With MACE-MPA-0 (machine-learned potential), we obtain for ordered Mg0.5Zn0.5Zr (P4mm, No. 99) (remark: without LO-TO splitting) a top zone-centre optical mode of 206 cm⁻¹.
With MACE-MPA-0 (machine-learned potential), we obtain for ordered Na1.5Li0.5Se (P-4m2, No. 115) (remark: without LO-TO splitting) a top zone-centre optical mode of 257 cm⁻¹.
With DFT (PBEsol), we obtain for Y2InCu3O6 (C2/m, No. 12) (at p = 4 GPa) (remark: without LO-TO splitting) a top zone-centre optical mode of 689 cm⁻¹.
Calculations on CsCuS (Cmcm, No. 63) with DFT (PBEsol) (remark: without LO-TO splitting) yield a top zone-centre optical mode of 431 cm⁻¹.